DFT results

Calculations on BiBrCl4 (C2/c) with r2SCAN+rVV10 yield a Br–Cl nearest-neighbor distance of 2.41 Å and a Bi–Cl nearest-neighbor distance of 2.67 Å.

With r2SCAN+U+rVV10, we obtain for the (001) surface plane of C$_{8}$H$_{16}$CoO$_{12}$ (P-1, #2) (H-terminated, with H and O beneath, from the bulk band edges) a valence band maximum below the vacuum level of 4.73 eV.